{"formula": "Er-doped tetragonal (P42/nmc) HfO₂ with Er on 6.25% of cation sites and compensating vacancies on 1.56% of O sites", "case": "lattice-matched to the polar phase's (111) plane under -2% biaxial strain, own minimum-energy orientation, cation disorder from a single Hf₃₀Er₂O₆₃ SQS", "xc": "r2SCAN+rVV10", "remark": "the tetragonal cell is distorted, and is tetragonal only on average", "mean Bader charge on Er atoms [e]": 2.23, "mean Bader charge on Hf atoms [e]": 2.73, "mean Bader charge on O atoms [e]": -1.37}